Simulation summary

| Compound | Symmetry | Functional | Result |
|---|---|---|---|
| Al(SO4)F | Pna21 | an optimally tuned hybrid (PBE-based) | computed excess of the least direct gap over the band gap, by the optimally tuned hybrid 0.03 eV; tuned share of exact exchange at short range 44.9 %; spread of the Wannier function that it's tuned on 3.44 Å² |
| demicheleite-(I) (BiSI) | Pnma | an optimally tuned hybrid (PBE-based, with a spin-orbit correction) | computed excess of the least direct gap over the band gap, by the optimally tuned hybrid 0.02 eV |
| MgF$_{2}$·5H$_{2}$O | P$\bar{1}$ | an optimally tuned hybrid (PBE-based) | computed excess of the least direct gap over the band gap, by the optimally tuned hybrid 0.07 eV; tuned share of exact exchange at short range 42.4 %; spread of the Wannier function that it's tuned on 1.12 Å² |
| F5GeO2P | C2, no. 5 | an optimally tuned hybrid (PBE-based, with a spin-orbit correction) | computed excess of the least direct gap over the band gap, by the optimally tuned hybrid 0.01 eV |
| LiSiBO$_{4}$ | I$\bar{4}$ | an optimally tuned hybrid (PBE-based) | computed excess of the least direct gap over the band gap, by the optimally tuned hybrid 0.52 eV; tuned share of exact exchange at short range 37.2 %; spread of the Wannier function that it's tuned on 1.58 Å² |
| MgS$_{2}$ | Pa$\bar{3}$ | an optimally tuned hybrid (PBE-based) | computed excess of the least direct gap over the band gap, by the optimally tuned hybrid 0.24 eV; tuned share of exact exchange at short range 32.5 %; spread of the Wannier function that it's tuned on 1.99 Å² |
| SnPb$_{2}$F$_{6}$ | Cm | an optimally tuned hybrid (PBE-based, with a spin-orbit correction) | computed excess of the least direct gap over the band gap, by the optimally tuned hybrid 0.09 eV |
| CsCaSb | P4/nmm | an optimally tuned hybrid (PBE-based, with a spin-orbit correction) | computed excess of the least direct gap over the band gap, by the optimally tuned hybrid 0.12 eV |
| Cs$_{3}$Sb$_{2}$Cl$_{9}$ | R3m | an optimally tuned hybrid (PBE-based, with a spin-orbit correction) | computed excess of the least direct gap over the band gap, by the optimally tuned hybrid 0.51 eV |
| ordered Cd$_{0.75}$Zn$_{0.25}$S | P$\bar{4}$m2 | an optimally tuned hybrid (PBE-based, with a spin-orbit correction) | computed excess of the least direct gap over the band gap, by the optimally tuned hybrid 0.00 eV |
| SnLiF$_{3}$ | R3m | an optimally tuned hybrid (PBE-based, with a spin-orbit correction) | computed excess of the least direct gap over the band gap, by the optimally tuned hybrid 0.32 eV |
| HfMoO$_{7}$Te | P3 | an optimally tuned hybrid (PBE-based, with a spin-orbit correction) | computed excess of the least direct gap over the band gap, by the optimally tuned hybrid 0.18 eV |
| enargite-type Cu$_{3}$PS$_{4}$ | - | an optimally tuned hybrid (PBE-based, with a spin-orbit correction) | computed excess of the least direct gap over the band gap, by the optimally tuned hybrid 0.08 eV |
| CaBe2N2 | I4/mcm | an optimally tuned hybrid (PBE-based) | computed excess of the least direct gap over the band gap, by the optimally tuned hybrid 0.11 eV; tuned share of exact exchange at short range 24.5 %; spread of the Wannier function that it's tuned on 1.67 Å² |
| Ag$_{2}$CO$_{3}$ | P2$_{1}$/m | an optimally tuned hybrid (PBE-based, with a spin-orbit correction) | computed excess of the least direct gap over the band gap, by the optimally tuned hybrid 0.80 eV |
| TlScS2 | P63/mmc | an optimally tuned hybrid (PBE-based, with a spin-orbit correction) | computed excess of the least direct gap over the band gap, by the optimally tuned hybrid 1.36 eV |
| BeNaAs | P4/nmm | an optimally tuned hybrid (PBE-based, with a spin-orbit correction) | computed excess of the least direct gap over the band gap, by the optimally tuned hybrid 0.06 eV |
| GaRbH$_{2}$ | Cmcm | an optimally tuned hybrid (PBE-based, with a spin-orbit correction) | computed excess of the least direct gap over the band gap, by the optimally tuned hybrid 0.04 eV |
| Na3PSe4 | P-421c | an optimally tuned hybrid (PBE-based, with a spin-orbit correction) | computed excess of the least direct gap over the band gap, by the optimally tuned hybrid 0.00 eV |
| NaSbF$_{6}$ | R$\bar{3}$ | an optimally tuned hybrid (PBE-based, with a spin-orbit correction) | computed excess of the least direct gap over the band gap, by the optimally tuned hybrid 0.00 eV |
| MgLiN | P4$_{2}$/mmc | an optimally tuned hybrid (PBE-based) | computed excess of the least direct gap over the band gap, by the optimally tuned hybrid 0.01 eV; tuned share of exact exchange at short range 25.2 %; spread of the Wannier function that it's tuned on 1.52 Å² |
| α-CsCl | Pm$\bar{3}$m | an optimally tuned hybrid (PBE-based, with a spin-orbit correction) | computed excess of the least direct gap over the band gap, by the optimally tuned hybrid 0.00 eV |
| AlTlF$_{4}$ | I4/mcm | an optimally tuned hybrid (PBE-based, with a spin-orbit correction) | computed excess of the least direct gap over the band gap, by the optimally tuned hybrid 0.14 eV |
| WAlO$_{4}$ | C2/m | an optimally tuned hybrid (PBE-based, with a spin-orbit correction) | computed excess of the least direct gap over the band gap, by the optimally tuned hybrid 0.05 eV |